With HSE06, we obtain for interstitial Ru in wurtzite InN (space group P63mc) a distance from the Ru atom to its nearest neighbour, N (charge +3) of 1.86 Å and a distance from the Ru atom to its nearest neighbour, N (charge +2) of 2.30 Å.
With r2SCAN, we obtain for a Ru-for-Al substitution in monoclinic Al7ScN8 (space group Cm, No. 8) (ordered-alloy cell, site 2a, N coordination number 4, mean interatomic distance to these N atoms 1.91 Å) a distance from the Ru atom to its nearest neighbour, N (charge +3) of 1.85 Å, a displacement of the Ru atom from the lattice site (charge +3) of 0.15 Å, a distance from the Ru atom to its nearest neighbour, N (charge +2) of 1.89 Å, a displacement of the Ru atom from the lattice site (charge +2) of 0.25 Å, a distance from the Ru atom to its nearest neighbour, N (charge +1) of 1.92 Å and a displacement of the Ru atom from the lattice site (charge +1) of 0.34 Å.
With DD-RSH-CAM, we obtain for Ru on B's site in h-BN (space group P63/mmc) a distance from the Ru atom to its nearest neighbour, N (charge -1) of 1.97 Å, a displacement of the Ru atom from the lattice site (charge -1) of 1.30 Å, a distance from the Ru atom to its nearest neighbour, N (charge -2) of 1.98 Å, a displacement of the Ru atom from the lattice site (charge -2) of 1.06 Å, a distance from the Ru atom to its nearest neighbour, N (charge -3) of 2.02 Å and a displacement of the Ru atom from the lattice site (charge -3) of 0.99 Å.
Calculations on Ru on Ga's site in GaAl7N8 (space group Cm) (an ordered alloy) with HSE06 yield a distance from the Ru atom to its nearest neighbour, N (charge -1) of 2.08 Å, a displacement of the Ru atom from the lattice site (charge -1) of 0.18 Å, a distance from the Ru atom to its nearest neighbour, N (charge -2) of 2.14 Å and a displacement of the Ru atom from the lattice site (charge -2) of 0.23 Å.
Calculations on a Ru interstitial in orthorhombic Ta3N5 with DD-RSH-CAM yield a distance from the Ru atom to its nearest neighbour, N (charge +5) of 2.09 Å, a distance from the Ru atom to its nearest neighbour, N (charge +4) of 2.13 Å, a distance from the Ru atom to its nearest neighbour, N (charge +2) of 2.07 Å, a distance from the Ru atom to its nearest neighbour, N (charge +1) of 2.14 Å and a distance from the Ru atom to its nearest neighbour, N (charge 0) of 2.14 Å.
Calculations on a Ru-for-Al substitution in wurtzite AlN (space group P63mc, No. 186) with r2SCAN yield a distance from the Ru atom to its nearest neighbour, N (charge 0) of 2.03 Å, a displacement of the Ru atom from the lattice site (charge 0) of 0.24 Å, a distance from the Ru atom to its nearest neighbour, N (charge -2) of 2.15 Å, a displacement of the Ru atom from the lattice site (charge -2) of 0.29 Å, a distance from the Ru atom to its nearest neighbour, N (charge -3) of 2.06 Å and a displacement of the Ru atom from the lattice site (charge -3) of 0.55 Å.